Computed values

* AlPON2 (C2/c): DFT (r2SCAN) bulk modulus K 240 GPa
* NiFeHfO5 (Pmmn): r²SCAN+U calculated smallest direct band-gap energy E_g,dir 0.22 eV
* Mn2NiGa (P4/nmm): DFT (r2SCAN) atomic volume 12.9 Å3/atom
* Fe3Co4Sn (P4/mmm), double counting: fixed, bands: r2scan, kelvin: 600: r²SCAN+DMFT at 600 K with a fixed double counting relative DMFT spectral weight of the magnetic ions at the poorer gap edge (taken as 0 for no gap or a gap set by a wide band) 0.00 %, average long-lived magnetic moment of the Fe atoms from DMFT 2.52 μ_B
* Rb2GeF6 (P42/mnm): DD-RSH-CAM with spin-orbit coupling calculated energy by which the lowest direct gap exceeds the band gap with the DD-RSH-CAM functional 0.00 eV
* VSeS (P63mc): r²SCAN+rVV10 bulk modulus K 46 GPa
* Ti2NbO5 (P-1): r²SCAN+U volumetric mass density 5.09 g/cm³, energy relative to competing phases 25 meV per atom
* Bi2InTe3 (P-3m1): r²SCAN+rVV10 net magnetic moment μ 0.00 μ_B/atom
* CoHfSnO6 (P2_12_12_1): r²SCAN+U+rVV10 volumetric mass density 7.63 g/cm³, energy relative to competing phases 101 meV per atom
* SrTiF6 (strontium hexafluorotitanate) (I4/m): DFT (r2SCAN) volumetric mass density 2.67 g/cm³, E_coh per atom 5.38 eV atom⁻¹
* Cu7Ge8Sb5S24 (P1): optB86b-vdW enthalpy of formation -0.30 eV atom⁻¹
* NaBiAlOsO6 (R3), (20-25) face: DFT (r2SCAN) (remark: may be polar) surface energy σ 1.19 J/m2
* SrZnGa2S5 (P1): DFT (r2SCAN) volumetric mass density 3.57 g/cm³, energy relative to competing phases 68 meV per atom
* BaY2O4 (barium yttrium oxide) (Fd-3m): DFT (r2SCAN) net magnetic moment μ 0.00 μ_B/atom
* Al7C (P2_1/c): DFT (r2SCAN) atomic volume 15.0 Å3/atom
* Au3SeF (Pmma): r²SCAN+rVV10 net magnetic moment μ 0.00 μ_B/atom
* Mn2FeCo (F-43m): DFT (r2SCAN) volumetric mass density 7.39 g/cm³, energy relative to competing phases 207 meV per atom, E_coh per atom 3.93 eV atom⁻¹, density of states at the Fermi level 0.87 per eV per atom
* ScZrNi2Si2 (P-6m2): DFT (r2SCAN) net magnetic moment μ 0.00 μ_B/atom
* BiGaO2 (P-3): r²SCAN+rVV10 volumetric mass density 7.85 g/cm³, energy relative to competing phases 104 meV per atom, E_coh per atom 4.35 eV atom⁻¹, density of states at the Fermi level 0.04 per eV per atom
* CuHgO2 (C2/m), start: HSE06: DFT (HSE06) HSE06 starting-point band gap for G0W0 2.50 eV
* Pr3Ni4As4 (Immm): DFT (r2SCAN) enthalpy of formation -1.02 eV atom⁻¹
* ScTi2N2 (Immm): DFT (r2SCAN) volumetric mass density 4.54 g/cm³, energy relative to competing phases 49 meV per atom, E_coh per atom 6.29 eV atom⁻¹, density of states at the Fermi level 0.51 per eV per atom
* Sr3MnAsF5 (P4/nmm): r²SCAN+U maximum local magnetic moment 4.21 μ_B, net magnetization 0.00 T, E(lowest non-FM order) − E(FM) -350 meV per magnetic atom
* V3MoC4 (P63/mmc): DFT (r2SCAN) (remark: the magnetic order is undecided) net magnetic moment μ 0.05 μ_B/atom